Calculated properties

Within DFT (r2SCAN), Zr5Zn4 (#193) is found to have a plasma frequency ωp of 2.14 eV, a root mean square (RMS) electron velocity on the Fermi surface of 2.22 ×10⁵ m/s, an interconnect figure of merit ρλ of 26.0 ×10⁻¹⁶ Ω m², a lowest plasma frequency ωp of 1.97 eV, a plasma frequency along the direction where it is highest of 2.44 eV and a ρ × λ (best axis) of 19.0 ×10⁻¹⁶ Ω m².
Within DFT (r2SCAN), La2Mg4CoCu (Amm2) is found to have a plasma frequency ωp of 2.25 eV, a root mean square (RMS) electron velocity on the Fermi surface of 2.92 ×10⁵ m/s, an interconnect figure of merit ρλ of 31.0 ×10⁻¹⁶ Ω m², a lowest plasma frequency ωp of 1.75 eV, a plasma frequency along the direction where it is highest of 2.46 eV and a ρ × λ (best axis) of 25.1 ×10⁻¹⁶ Ω m².